crystal & space group & system & theory & result \\
\hline
Sn3Ge3S3Te2Se & Cm & - & GGA-PBEsol & transverse acoustic velocity v$_T$ in polycrystalline form 2.184 km/s; elastic-constant Debye temperature T$_D$ 248.8 K \\
MoW$_2$Nb$_2$Ta & Cmmm & - & GGA-PBEsol & density of states N(E) averaged over approximately E$_F$ ± 0.2 eV 0.657 states/eV per atom; G$_{VRH}$ 88.77 GPa; aggregate Young's modulus Y (VRH) 238.0 GPa; ν (Hill average) 0.341; v$_L$ (polycrystal) 5.120 km/s; transverse acoustic velocity v$_T$ in polycrystalline form 2.516 km/s \\
Ni$_3$Ge & P6$_3$/mmc & at the lattice parameters of Ni$_3$Sn & HSE & density of states N(E) averaged over approximately E$_F$ ± 0.2 eV 0.351 states/eV per atom \\
Ta2WMo2C5 & P3m1 & - & HSE & computed energy band gap 0.00 eV \\
Ag3ScIn2Se6 & C2/m & - & r2SCAN+SOC & formation enthalpy -0.68 eV atom⁻¹ \\
RbHS (rubidium hydrosulfide) & I4mm & at the lattice parameters of CsHS & HSE & computed energy band gap 3.69 eV \\
BaMgAu2Zn & I-4m2 & - & r2SCAN-L & density of states N(E) averaged over approximately E$_F$ ± 0.2 eV 0.417 states/eV per atom \\
Rh$_3$W & P6$_3$/mmc & - & PET-OMAD-S (machine-learned potential) & formation enthalpy -0.31 eV atom⁻¹ \\
Mg4Te3Se & Amm2 & - & PET-OMAD-S (machine-learned potential) & volume per atom 32.8 Å³/atom \\
BiYS$_2$Se & P2/m & - & r2SCAN+D3(BJ) & density 5.462 g/cm3; mean distance to the closest neighbouring atom 2.731 Å; cell length a 7.064 Å; lattice constant b 4.050 Å; unit-cell edge length c 9.676 Å; lattice parameter β (conventional cell) 104.4 deg \\
Zn$_2$NaCsP$_2$ & P4mm & - & PET-OMat-S (machine-learned potential) & bulk modulus B$_0$ 28 GPa \\
Zn$_4$AgAu$_2$ & R-3m & - & PET-MAD-S 1.6 (machine-learned potential) & volume per atom 16.7 Å³/atom \\